DFT results

Q: What does PBE give for a neutral O vacancy in TiFeO3 [R3c] (40-atom cell)?
A: The mean outward shift of the defect site's first shell of neighbours is 0.007 Å and the largest shift of a host atom is 0.253 Å.

Q: What does PBEsol give for a neutral Ge vacancy (V_Ge) (site 2 of 2) in ordered Hf0.5Zr0.5GeO4 [I-4m2] (supercell of 36 atoms)?
A: The mean outward shift of the defect site's first shell of neighbours is 0.060 Å and the largest shift of a host atom is 0.122 Å.